a free-standing (-111) film of 6 cation layers cut from monoclinic (P21/c) ZrO2, bare, doped with 1 Ba for Zr and 1 O vacancy per 44 Å² cell, dopants in the second cation layer / PBEsol on r²SCAN+rVV10 geometries (remark: the same calculation in r2SCAN+rVV10 missed its lab check) / segregation energy of Ba from the film's middle, negative if favorable -0.308 eV per Ba
free-standing (001) slab of monoclinic (P21/c) Hf0.5Zr0.5O2 with 6 cation layers, Hf and Zr in alternate planes, 2×1 cell, bare, doped with 1 Ba for Hf and 1 O vacancy per 53 Å² cell, dopants in the outermost cation layer at the face with the lower vacuum level before doping / LDA on r²SCAN+rVV10 geometries (remark: the same calculation in r2SCAN+rVV10 missed its lab check; includes a lasting rearrangement of the host) / segregation energy of Ba from the film's middle, negative if favorable -3.368 eV per Ba
a free-standing (001) film of 6 cation layers cut from monoclinic (P21/c) HfO2, 2×1 cell, bare, doped with 1 Ba for Hf and 1 O vacancy per 53 Å² cell, dopants in the outermost cation layer / r²SCAN on r²SCAN+rVV10 geometries (remark: the same calculation in r2SCAN+rVV10 missed its lab check; includes a lasting rearrangement of the host) / segregation energy of Ba from the film's middle, negative if favorable -4.048 eV per Ba